{"formula": "a-In-Ga-O (cation ratio In:Ga = 1:5)", "case": "O atom (neighbours Ga at 1.86 Å (which has 5 O), Ga at 1.87 Å (4 O), Ga at 1.90 Å (5 O); 3.82 Å from the defect) at an O vacancy (charge 0; the missing O was bonded to 3 Ga; nearest metals Ga at 1.5 Å, Ga at 1.8 Å, Ga at 2.1 Å, Ga at 3.2 Å and Ga at 3.5 Å), 1 eV broadening applied, energy calibrant: measured ZnO peak", "xc": "r²SCAN with a full core hole", "remark": "such values missed their lab check; a learned potential made the glass", "peak energy of the O K-edge absorption (5th of 5 peaks) [eV]": 545.5}
{"formula": "non-crystalline In–Ga–Zn oxide with [In]:[Ga]:[Zn] = 4:2:3", "case": "O atom (neighbours In at 2.06 Å (which has 5 O), In at 2.15 Å (6 O), In at 2.25 Å (5 O)), pristine, quenched model 6, 1 eV broadening, energies calibrated against the measured ZnO peak", "xc": "r²SCAN with a full core hole", "remark": "such values missed their lab check; a learned potential made the glass", "peak energy of the O K-edge absorption (5th of 5 peaks) [eV]": 547.3}
{"formula": "amorphous In-Ga-Zn oxide (In:Ga:Zn = 4:1:1)", "case": "O atom (neighbours Ga at 1.93 Å (which has 4 O), In at 2.11 Å (5 O), In at 2.13 Å (5 O), In at 2.24 Å (6 O)), defect-free, quenched sample 5, 1 eV broadening, energy scale calibrated to ZnO's measured peak", "xc": "LAK with a full core hole on r²SCAN geometries", "remark": "such values missed their lab check; a learned potential made the glass", "peak energy of the O K-edge absorption (5th of 5 peaks) [eV]": 546.9}
{"formula": "a-In-Zn-O (cation ratio In:Zn = 1:2)", "case": "O atom (neighbours Zn at 1.93 Å (which has 4 O), Zn at 1.93 Å (4 O), Zn at 1.94 Å (4 O), In at 2.22 Å (6 O)), pristine, quenched model 3, 1 eV broadening, energies calibrated against the measured ZnO peak", "xc": "r²SCAN with a full core hole", "remark": "such values missed their lab check; a learned potential made the glass", "peak energy of the O K-edge absorption (5th of 5 peaks) [eV]": 544.0}